Calculated properties

compound & method & remark & nearest-neighbour distance to Al at the preferred adsorption site [Å] & height above the topmost atom of the clean surface at the most stable adsorption site [Å] & abs(m_s) of the adatom from Hirshfeld partitioning, lowest-energy adsorption site [μ_B] \\
\hline
Cu monomer on Al(111) with a quarter of the first-layer atoms replaced by Ga & r2SCAN+rVV10 & the adatom is metastable, as it's lower once it enters or rearranges the surface; the added element's arrangement is assumed & 2.38 & 1.65 & 0.00 \\